Simulation summary

1. [Al(C₂H₄NO₂)(OH)(H₂O)₃]⁺ dissolved in water, octahedral, singlet, ligand bound by 1 amine N and 1 carboxyl O; ligand, in any protonation state: glycinate: ωB97M-V/SMD//B3LYP-D4 with 12 explicit outer waters total charge on the outer waters from IAO population analysis 0.32 e
2. pseudomorphic Re overlayer on V(100): r²SCAN+rVV10 (remark: this method missed its lab check on wetting; the slab's magnetism may be an artefact) energy per atom to add ML 1, referenced to strain-free bulk metal (negative if wetting) 0.14 eV, per-atom energy of added monolayer 2 with the unstrained bulk metal as zero 0.00 eV, per-atom energy of added monolayer 3 with the unstrained bulk metal as zero 0.17 eV, energy per unit area to cover the bare substrate with one monolayer taken from the bulk metal 0.26 J/m^2, binding energy per atom of the first monolayer relative to free atoms (positive = bound) 7.82 eV, ΔE_bury per atom (first ML beneath one substrate layer) -0.97 eV
3. aqueous cleavage of the Si-C bond of Si(OH)3-CH=CH2 (a cluster model of a low-k film, as made or after a plasma) by acid hydrolysis with H3O⁺, 3 further explicit waters, etchant at 1 mol/L, direct path with no adduct: ωB97M-V/SMD//B3LYP-D4 (remark: this method missed its lab check; the change with temperature is unreliable; probably too high, as the hydronium must stay beside the bond) ΔG‡ at 80 °C (maximum rise in G from the reactants or any prior minimum) 150.5 kJ/mol, log10 of the Eyring rate constant per bond (s⁻¹) at 80 °C and 1 M etchant -9.4, ΔG‡ at 160 °C (maximum rise in G from the reactants or any prior minimum) 166.6 kJ/mol, log10 of the Eyring rate constant per bond (s⁻¹) at 160 °C and 1 M etchant -7.1
4. amorphous In-Ga-Zn-O (In:Ga:Zn = 2:1:1), O atom (bonded to 1 In, 2 Ga and 1 Zn at 1.83 to 2.27 Å), defect-free, quenched sample 3: LAK on r²SCAN geometries (remark: such values missed their lab check; a learned potential made the glass; the sign means little, as η is near 1) ¹⁷O C_Q -3.37 MHz
5. gas-phase oxidative addition Rh(C2H4)(acac) + HCl → RhH(C2H4)(acac)Cl, acac: acetylacetonate: collision theory for hard spheres 5 Å across (remark: not checked against measurements; no saddle was found, and the real rate may be far lower; may be far slower at low pressure) log10 of an upper bound on the high-pressure-limit rate coefficient in cm³ molecule⁻¹ s⁻¹ at 100 °C -9.4, log10 of an upper bound on the high-pressure-limit rate coefficient in cm³ molecule⁻¹ s⁻¹ at 200 °C -9.4, log10 of an upper bound on the high-pressure-limit rate coefficient in cm³ molecule⁻¹ s⁻¹ at 300 °C -9.3, log10 of an upper bound on the high-pressure-limit rate coefficient in cm³ molecule⁻¹ s⁻¹ at 400 °C -9.3
6. Si₀.₅Ge₀.₅(100)(2×1) with two H per dimer (one on each atom), etch step (*Si)Si(OH)3 + H2O(g) → *SiH + Si(OH)4(g) (H2O breaking the last Si-Si back bond; once the site has reacted with 2 H2O), at the Si that starts bonded to O at 1.63, O at 1.64, O at 1.65 and Si at 2.36 Å, whose 2.36 Å bond breaks, 1.22 nm² cell: r²SCAN+rVV10 (remark: this method missed its lab check on barriers; may include the relief of strain in an etched pit; one random arrangement of the alloy) backward barrier from the surface-bound products 2.58 eV
7. Ag adatom on free-standing single-layer 1H-MoS₂ under 2% biaxial tensile strain, with one S vacancy in the top face and one in the bottom face as close as possible: r²SCAN+rVV10 (remark: not checked against measurements) penetration barrier through the sheet from the landing site 2.88 eV
8. wurtzite AlN (space group P63mc), interstitial N, charge +1, spin 1, about Cs symmetry, nucleus: Al with 4 N at 1.87 to 1.90 Å, 4.46 Å from the atom with the most spin, mean of 2 alike: r²SCAN on HSE06 geometries ²⁷Al quadrupolar coupling constant -2.72 MHz, atomic spin population (Voronoi partitioning) 0.004 electrons
9. Al–N bond-breaking step in the wet etching of AlN (modeled by the Al(OH)₂(H₂O)-NHAl(OH)₂(H₂O) cluster) by CH3COOH(aq), 3 further explicit waters, etchant at 1 mol/L, a path on which the metal first binds the new group: LC-ωPBE-D3(BJ)/SMD//B3LYP-D4 (remark: this method missed its lab check; the change with temperature is unreliable; the metal has fewer neighbors than in many solids, so may react far more easily than its film; the metal may hold too few waters; ωB97M-V's barriers on metals are below measured ones; forms with a further bridge, which can be much lower, were left out) log10 of the Eyring rate constant per bond (s⁻¹) at 80 °C and 1 M etchant 4.5
10. bare Si0.5Ge0.5(100), with buckled dimers (p(2×2)) versus amorphous SiO2 with 4.1 OH per nm², initial uptake of PCl3 with no inhibitor, precursor at 10 Pa: transition-state theory on rev-vdW-DF2//r²SCAN+rVV10 (no better than guessing on published processes) (remark: this method missed its lab check on sticking probabilities; first steps on ideal surfaces, not a film's selectivity; one patch of a glass that a learned potential made; the slab has a lower form; this approach missed its lab check on selectivity; uptake on bare SiGe may be too high) log10 of the uptake rate on bare SiGe over that on SiO2 (400 °C) 9.8, log10 of the uptake rate on bare SiGe over that on SiO2 (500 °C) 8.2
11. isolated neutral He–Y diatomic system, lowest electronic state found, head-on collision, by centre-of-mass energy: scalar-relativistic MP2 (remark: not checked against measurements) minimum internuclear distance at a collision energy of 1000 eV 0.2525 Å, minimum internuclear distance at a collision energy of 3000 eV 0.143 Å
12. transition state of the gas-phase reaction HfCp2Cl2 + Si(OH)2(OSiH3)2 → Hf(OSi(OH)(OSiH3)2)Cp2Cl + HCl, singlet path; second reactant: a molecular model of a geminal silanol; surface modeled: silica: ωB97X-D3(BJ) H-Cl distance (forming bond) 1.64 Å, Mayer bond order of the developing hydrogen–chlorine bond 0.44
13. cubic ReO3 (space group Pm-3m), r2SCAN structure: HSE06 + Boltzmann transport with a constant relaxation time (remark: the same calculation in r2SCAN missed its lab check on Hall coefficients for a constant mean free path) ordinary RH (295 K, B → 0) -2.51 ×10⁻¹⁰ m³/C
14. bare beta-Si₃N₄ (0001), band of the symmetric Si-N stretch of N bonded to Hf and two Si (mixed with the skeletal bend at Si bonded to Cl, Hf and three N; one mode per cell) at the reacting site after the step HfCl4 → HfCl3* + Cl*, 1.5 nm² cell: HSE06-D3(BJ) (remark: the product may have lower forms) average length of the bonds undergoing the stretching vibration 1.723 Å
15. a free-standing (100) film of 2 cation layers cut from polar orthorhombic (Pca21) HfO2, polar axis c, with 2 × (O replaced by 2 F) on each face per 25 Å² cell: HSE06 on r²SCAN+rVV10 geometries (remark: this method missed its lab check; the k-mesh can miss a band edge) ionisation energy from the bulk band edge (mean of both faces) 10.58 eV
16. the gas-phase dissociative ionization e⁻ + Sn(OEt) → Sn⁺ + OEt + 2 e⁻: r²SCAN-D4//ωB97X-D3(BJ) (remark: not checked against measurements; a structure keeps a stray imaginary mode) thermodynamic threshold (T = 0 K) 10.29 eV
17. adsorbate-free Ir (111) facet, F atom (bonded to Ir of the surface; one of 2 alike) of reacted F2 (split into 2 × F (on Ir)), coverage 0.98 per nm²: r²SCAN ΔSCF on r²SCAN+rVV10 geometries (remark: its lab check passed, but had no case like this; other products may be lower) BE(F 1s) relative to the Fermi edge with single-line experimental calibration 681.72 eV
18. Mo (space group Im-3m), self-supporting film (orientation (110), thickness 1.12 nm), 5 atomic layers, with 7.1 F atoms/nm² adsorbed in an ordered layer on the top face, 300 K, current along [001]: r2SCAN (remark: not checked against measurements) ballistic conductance divided by width (Gb/W) 14.3 G₀/nm, ballistic conductance normalised to cross-sectional area 0.996 ×10¹⁵ S/m², (G_bal/A)/(G_bal/A)_bulk 0.809, CRTA conductivity divided by the bulk value at identical τ 0.635, ballistic conductance ratio G/G_clean (same crystallographic direction) 0.732
19. H-capped silicon (100)-(2×1) surface, one H on each atom of the dimers, reaction Si-H* + Si2H6 → Si-SiH3* + SiH4, 1.18 nm² cell: ωB97M-V//r²SCAN+rVV10 (remark: not checked against measurements) energy of the adsorbed products relative to the separated reactants -0.55 eV, E(separated products) − E(separated reactants) -0.33 eV, E_des of the gaseous product 0.22 eV
20. tetragonal ZrO₂ in P42/nmc with Al at 3.12% and Ga at 3.12% of the cation sites and O vacancies at 1.56% of the O sites for charge neutrality, stress-free, one quasi-random Zr30AlGaO63 cell: HSE06 on r²SCAN+rVV10 geometries (remark: not checked against measurements) computed E_gap (counting any defect levels) 5.52 eV
21. an isolated pair of neutral Mg and P atoms, lowest electronic state found, classical scattering by the repulsive part of the potential, by centre-of-mass energy: scalar-relativistic r²SCAN (remark: not checked against measurements) MTCS at 100 eV 2.60 Å², MTCS at 300 eV 1.40 Å², MTCS at 1000 eV 0.637 Å², MTCS at 3000 eV 0.250 Å²
22. N on O's site in amorphous Ga-Zn oxide (Ga:Zn = 1:5), at an O site originally bonded to Ga at 1.82 Å, Zn at 1.94 Å, Zn at 2.07 Å, Zn at 2.11 Å: DD-PBE0 (remark: a learned potential made the glass; not checked against measurements, and a related check on crystals missed; one site in one model; includes a lasting rearrangement of the glass) (-/+) transition level below the conduction band 1.39 eV, (-/+) transition level above the valence band 2.24 eV
23. wurtzite Al0.75Sc0.25N with La on 8.33% of the cation sites, (0001) film at -3% biaxial strain, one quasi-random Al32Sc12La4N48 cell, single domain: r²SCAN+rVV10 frozen-ion piezoelectric stress coefficient e33 -0.73 C m⁻², internal-strain contribution to the piezoelectric constant e33 2.44 C m⁻², clamped-ion component C33 of the elastic tensor 401 GPa
24. rhombohedral MoS₂, molybdenum-site iron (Fe_Mo): r²SCAN+rVV10 with HSE06 band edges (remark: such peaks were too low in GaN; this method missed its lab check on levels) Eem (radiative e⁻ capture, initial charge 0) 0.68 eV
25. amorphous In-Ga-Zn-O (In:Ga:Zn = 1:1:4), O atom (bonded to 2 In and 2 Zn; 2.52 Å from the defect) at an O vacancy (charge +2; the missing O was bonded to 2 In, 1 Ga and 1 Zn; nearest metals In at 1.9 Å, Zn at 2.0 Å, Ga at 2.4 Å, In at 2.6 Å and Zn at 3.2 Å): r2SCAN (remark: not checked against measurements; a learned potential made the glass; without the cell's charged background, about 0.2 eV higher per unit of positive charge; with the core hole its sign may differ) ΔEB(O 1s, initial state) with respect to the pristine-film O average -0.01 eV, defect-induced initial-state shift in the O 1s binding energy of the same atom 0.20 eV
26. low quartz (SiO₂), vacancy–sulfur defect pair (V_O–S_O), charge 0, atom: Si with 2 O at 1.62 to 1.63 Å, 1 S at 2.09 Å and 1 Si at 2.39 Å, 1.3 Å from the defect: PBEsol ΔSCF on r²SCAN geometries (remark: such values missed their lab check; the frozen core may make Si's shifts 10 to 20% too large) change in silicon 2p binding energy from its perfect-crystal value -0.96 eV
27. gas-phase dissociative ionization e⁻ + GeCl3(OMe) → GeCl3⁺ + OCH3 + 2 e⁻: r²SCAN-D4//ωB97X-D3(BJ) (remark: not checked against measurements) thermodynamic threshold (T = 0 K) 11.94 eV
28. bare TiN(100), reaction [C2H5O]* + MoCl5 → Cl* + [C2H5O]MoCl4 at a full inhibitor layer of ethanol (bound by EtOH → C2H5O* + ½ H2; 6.7 per nm²), 1.78 nm² cell, gas at 10 Pa: transition-state theory on rev-vdW-DF2//r²SCAN+rVV10 (remark: not checked against measurements; each molecule is taken to wait as the bound ion; from a constrained structure, not a true saddle; the adsorbed precursor is ionized, so this holds only at about one per cell; the separated products may be too high; with estimated vibrations) log10 of the net rate per site in s⁻¹ at 250 °C, ignoring competing reactions -12.7, log10 of the net rate per site in s⁻¹ at 400 °C, ignoring competing reactions -10.4, log10 of the net rate per site in s⁻¹ at 550 °C, ignoring competing reactions -8.9
29. the transition state of the gas-phase protolysis Ir(acac)(CO)2 + H2O2 → Ir(OOH)(CO)2 + Hacac, singlet path; Hacac: acetylacetone (enol), acac: acetylacetonate: ωB97X-D3(BJ) modulus of the imaginary frequency ω‡ 26 cm^-1, net Hirshfeld charge on the first reactant moiety -0.05 e
30. amorphous In-Ga oxide (In:Ga = 3:1), O atom (bonded to 3 In; 3.04 Å from the defect) at interstitial H (charge +1; as a hydroxyl; nearest metals In at 2.4 Å, Ga at 2.6 Å, In at 2.7 Å, In at 2.9 Å and Ga at 3.2 Å): r2SCAN (remark: such values missed their lab check; a learned potential made the glass) ¹⁷O C_Q -3.96 MHz, asymmetry parameter of the nuclear quadrupole interaction 0.46
31. gas-phase dissociative ionization e⁻ + GaMe(OH2) → Ga(OH2) + CH3⁺ + 2 e⁻: ωB97M-V//ωB97X-D3(BJ) (remark: not checked against measurements) thermodynamic threshold (T = 0 K) 12.43 eV
32. dissociation of an isolated TiH₂F₂ molecule into TiH₂F and F⁻ upon capture of a free electron: CCSD(T)//ωB97X-D3(BJ) (remark: not checked against measurements) thermodynamic threshold (T = 0 K) 2.85 eV